DFT results

Compound & Space group & Case & Functional & Remark & Result \\
\hline
Bi4Se3O4 & Amm2 & - & LAK & doubtful: it includes the strain energy of another functional's geometry & formation energy from the elements -0.91 eV atom⁻¹ \\
Ca2H2O2ClBr & P3m1 & - & r²SCAN & - & calculated electronic band gap 5.20 eV \\
NbTa2MoB4 & Amm2 & - & r²SCAN & - & electrical resistivity at 300 K 14.5 uOhm cm \\
VNO5 & P4/nmm & - & PBEsol+U+D3(BJ)-ATM & - & m_e* 1.82 m_e \\
SnZn4Se4Te & R3m & - & r2SCAN+rVV10 & - & formation energy from the elements -0.48 eV atom⁻¹ \\
Pt3TeSSe4 & P3m1 & +1% biaxial strain in the (0001) plane & r2SCAN+D3(BJ) & - & average DOS within approximately ±0.2 eV of the Fermi level 0.251 states/eV per atom; total energy per atom referenced to zero strain 2.178 meV atom⁻¹; mean in-plane stress σ_∥ (positive = tensile) 1.603 GPa \\
CuNiO2 & C2/m & +1% biaxial strain in the (001) plane & GGA-PBEsol & - & magnetic moment 0.25 Bohr magnetons per atom \\
Sc2Au2CuZnAl2 & P-4m2 & - & GGA-PBEsol & - & lowest zone-center optical phonon frequency (negative if imaginary) 33.61 1/cm; 300 K lattice-scattering resistivity in the basal plane 20.08 uOhm cm; c-axis resistivity due to electron-phonon scattering at 300 K 21.42 uOhm cm; electron-phonon mass enhancement parameter λ 0.332; 300 K electron mean free path 9.249 nm \\
Ti4Ir & I4/m & - & SOGGA & - & average DOS within approximately ±0.2 eV of the Fermi level 1.291 states/eV per atom \\
Ag2ZnGeTe4 & I-4 & - & GGA-PBEsol & - & G_Hill 17.27 GPa; Young's modulus (Voigt–Reuss–Hill average) 46.38 GPa; elastic tensor component C11 64.84 GPa; elastic tensor component C12 42.26 GPa; elastic tensor component C13 41.99 GPa; elastic tensor component C33 60.61 GPa \\
Ru4Al3In9 & P1 & +2.4% biaxial strain in the (001) plane & r²SCAN & - & lattice parameter along the a axis 7.100 angstrom; lattice parameter b 7.134 angstrom; lattice constant c 6.845 angstrom; theoretical density 7.283 g/cm^3; avg. NN distance r_NN 2.628 angstrom; shortest bond length from In to its first coordination sphere 2.609 angstrom \\
YCuP & P-6m2 & - & HISS & - & lowest zone-center optical phonon frequency (negative if imaginary) 148.8 1/cm \\